rhombohedral CaCu$_{4}$As$_{2}$ (R$\bar{3}$m) by r²SCAN+rVV10 -> net spin moment 0.0 μ_B/atom
monoclinic Ca$_{2}$BeN$_{2}$ (P2$_{1}$/c) by DFT (r2SCAN) -> net spin moment 0.0 μ_B/atom
orthorhombic La$_{2}$GeP (Cmcm) by DFT (r2SCAN) -> net spin moment 0.0 μ_B/atom
TmAgTe2 (P-3m1) by r²SCAN+rVV10 (remark: 4f moments left out) -> net spin moment 0.0 μ_B/atom
InGaSeS2 (Cc) by hybrid DFT (HSE06) -> net spin moment 0.0 μ_B/atom
tetragonal Fe$_{3}$Ir (P4/mmm) by OFR2 -> net spin moment 2.2 μ_B/atom
wurtzite-derived magnesium germanium nitride by hybrid DFT (HSE06) -> net spin moment 0.0 μ_B/atom
orthorhombic NaCdBi (Pnma) by r²SCAN+rVV10 -> net spin moment 0.0 μ_B/atom
monoclinic ScGaO$_{3}$ (C2/m) by hybrid DFT (HSE06) -> net spin moment 0.0 μ_B/atom
trigonal TlHfTe$_{2}$ (P$\bar{3}$m1) by r²SCAN+rVV10 -> net spin moment 0.0 μ_B/atom
InTe3 (Cmcm) by r²SCAN+rVV10 -> net spin moment 0.0 μ_B/atom
rhombohedral CdAlBiTe (R3m) by DFT (r2SCAN) -> net spin moment 0.0 μ_B/atom
monoclinic LaNb$_{7}$O$_{12}$ (P2$_{1}$/c) by r²SCAN+rVV10 -> net spin moment 0.0 μ_B/atom
rhombohedral Co$_{2}$Ni$_{4}$Cu (R$\bar{3}$m) by DFT (PBEsol) (remark: the magnetic order is undecided) -> net spin moment 0.8 μ_B/atom
trigonal ZnTaO$_{3}$ (P$\bar{3}$1m) by DFT (r2SCAN) -> net spin moment 0.0 μ_B/atom
monoclinic Li$_{6}$Mg$_{3}$Ga (P2$_{1}$/m) by DFT (r2SCAN) -> net spin moment 0.0 μ_B/atom
tetragonal MgAl$_{2}$GeN$_{4}$ (I$\bar{4}$2m) by hybrid DFT (HSE06) -> net spin moment 0.0 μ_B/atom
orthorhombic AuGe$_{2}$ (Pnnm) by DFT (r2SCAN) -> net spin moment 0.0 μ_B/atom
tetragonal Na$_{4}$Au$_{3}$Al (I4/mcm) by DFT (r2SCAN) -> net spin moment 0.0 μ_B/atom
wolframite-type scandium orthotantalate by r²SCAN+D4 -> net spin moment 0.0 μ_B/atom
tetragonal barium trisulfide (P$\bar{4}$2$_{1}$m) by r²SCAN+rVV10 -> net spin moment 0.0 μ_B/atom
cubic GaAl$_{3}$Sb$_{4}$ (P$\bar{4}$3m) by r²SCAN+rVV10 -> net spin moment 0.0 μ_B/atom
rhombohedral Ta$_{2}$Mo$_{2}$C$_{3}$ (R$\bar{3}$m) by DFT (r2SCAN) -> net spin moment 0.0 μ_B/atom
Sc2VRh5B2 (P4/mbm) by DFT (r2SCAN) -> net spin moment 0.0 μ_B/atom